Simulation summary

| crystal | symmetry | system | functional | remark | result | measured |
|---|---|---|---|---|---|---|
| PtNi3Ge4 | Pm, No. 6 | - | DFT (PBEsol) | - | volume per atom 13.9 Å^3/atom | - |
| CdMg4S3Se2 | R3m, No. 160 | - | DFT (PBEsol) | without LO-TO splitting | maximum zone-center phonon frequency (no LO-TO splitting) 386 cm⁻¹ | - |
| FeCoNi2 | Pmma, No. 51 | -1.6% biaxial strain in the (001) plane | DFT (PBEsol) | - | N(E) within ~0.2 eV of EF 0.709 states/eV per atom; spin polarization near EF -50.60 %; maximum atom-resolved spin moment 2.660 μ_B; mean biaxial stress (tension positive) -7.661 GPa | - |
| ScGaN2 | R-3m, No. 166 | - | PET-OMAD-S (machine-learned potential) | - | volume per atom 10.3 Å^3/atom | - |
| GeSSe | - | atomically thin sheet, +1.5% biaxial strain in its plane | PW91 | - | energy relative to the unstrained structure 4.812 meV/atom; average in-plane stress (tensile positive) 1.397 N/m | - |
| Ir2Al9 | P21/c | - | DFT (PBE) | - | N(E) within ~0.4 eV of EF 0.225 states/eV per atom | - |
| CuScSiO4 | I212121 | at 3 GPa | TPSS | - | electron effective mass 0.58 m₀ | - |
| Chevrel-phase Mo6InSe8 | R-3 | +2% biaxial strain in the (0001) plane, other dimensions held | DFT (PBE) | - | N(E) within ~0.4 eV of EF 0.554 states/eV per atom | - |
| SnCdO2 | Cm, No. 8 | on the lattice of SnZnO2 | PBE+D3(BJ) | - | electron effective mass 0.22 m₀ | - |
| SiGe | R-3m, No. 166 | - | WC | - | volume per atom 21.7 Å^3/atom | - |
| CuZnAs | F-43m, No. 216 | - | DFT (PBEsol) | - | computed energy gap 0.00 eV | - |
| Al2CS | R3m | +2% uniaxial strain along [11-20], other dimensions held | DFT-LDA | - | average nearest-neighbor distance 2.024 angstrom; distance from carbon to the closest atom in its first coordination shell 1.894 angstrom; d_max from C to its first coordination shell 2.025 angstrom | - |
| Y3In3AlGaN8 | Cm, No. 8 | +2.4% uniaxial strain along [001], other dimensions held | PET-OMAD-S (machine-learned potential) | - | energy relative to the unstrained structure 4.043 meV/atom; longitudinal stress in uniaxial tension (+) or compression (−) 3.375 GPa | - |
| Sr2ZrTiO6 | P4/mbm, No. 127 | - | MACE-MPA-0 (machine-learned potential) | - | max. Γ phonon freq. (computed cell) 794.7 cm⁻¹; relative energy vs. I4/m ordering -0.473 meV/atom | - |
| CoNi2Cu2 | R3m, No. 160 | +0.75% biaxial strain in the (0001) plane | EAM (force field) | - | volume per atom 11.4 Å^3/atom | - |
| PbSrZr2O6 | Cm, No. 8 | - | DFT (r2SCAN) | - | computed Eg (direct) 4.117 eV | - |
| Ge5Si2C | P3m1, No. 156 | +1.5% uniaxial strain along [11-20] | DFT (PBEsol) | - | mean strain normal to the load axis -0.331 % | - |
| NaBiZr2O6 | P4mm, No. 99 | - | DFT (PBE) | - | cell length a 5.857 angstrom; c lattice constant 4.293 angstrom; ρ 5.756 g/cm3; average nearest-neighbor distance 2.115 angstrom | - |
| TiFePb | P-62m | at 2 GPa | DFT (PBEsol) | - | cell length a 7.273 angstrom; c lattice constant 3.295 angstrom; ρ 10.26 g/cm3; average nearest-neighbor distance 2.681 angstrom; ⟨dNN⟩ (Fe site, 12-fold coordination) 2.915 angstrom | - |
| rock-salt cesium fluoride | - | - | DFT (PBEsol) | - | computed energy gap 5.41 eV | band gap = 9.9 eV (rocksalt) |
| Co3ZnN | Pm-3m, No. 221 | - | DFT (PBE) | - | magnetic moment per atom 0.58 μ_B/atom | - |
| Hf3Nb3CrN7 | Cm, No. 8 | - | DFT-LDA | - | computed energy gap 0.00 eV | - |
| Bi2TaSbO8 | Cm, No. 8 | -0.75% biaxial strain in the (010) plane | SevenNet-0 (machine-learned potential) | - | energy relative to the unstrained structure 0.675 meV/atom; mean biaxial stress (tension positive) -1.026 GPa | - |
| LaYSc2O6 | Pm, No. 6 | at 4.5 GPa | WC | - | reciprocal of the direction-averaged inverse hole effective mass 2.357 m₀ | - |